First-principles data

HSE predicts that V_O with 2 added H near the a-Al2O3/a-In3GaZn2O8 interface (a-Al2O3 side of interface 2, d = 0.4 Å) (remark: one site in one model; the passivant doesn't stay bonded at the defect; the defect moves or rebonds away from this site; includes a wider rearrangement of the stack; its depth differs with its charge; this method missed its lab check) has a (+4/+2) charge transition level above the VBM of amorphous In3GaZn2O8 of 2.03 eV. TASK gives S-decorated O vacancy near the interface of amorphous HfO2 on amorphous In3GaZn2O8 (a-HfO2 side of interface 1, d = 0.1 Å) (remark: one site in one model; the glass itself may hold the carrier; includes a wider rearrangement of the stack; the same calculation in HSE06 missed its lab check) a (+4/+2) charge transition level above the VBM of amorphous In3GaZn2O8 of 0.43 eV and a (+2/0) charge transition level above the VBM of amorphous In3GaZn2O8 of 0.69 eV.